Calculated properties

[optB88-vdW//rev-vdW-DF2] NH adlayer on the Rh(100) surface, A = 1.16 nm² (remark: the surface itself rearranges): mean formation energy per adsorbate (12.0 per nm², against NH3(g) and H2(g)) = 0.28 eV, mean formation energy per adsorbate (13.8 per nm², against NH3(g) and H2(g)) = 0.36 eV